Task: estimate the optB88-vdW//rev-vdW-DF2 result for the reaction CH2NH2* → CHNH2* + H* on Mo(111) (remark: the same calculation in rev-vdW-DF2 missed its lab check).
Answer: intrinsic activation energy of the surface step, from the adsorbed reactant 0.67 eV

Task: estimate the r²SCAN+rVV10//rev-vdW-DF2 result for the H-transfer step from adsorbed CHNH to the Ru(10-15) surface, CHNH* → HCN* + H* (remark: the same calculation in rev-vdW-DF2 missed its lab check).
Answer: intrinsic activation energy of the surface step, from the adsorbed reactant 1.07 eV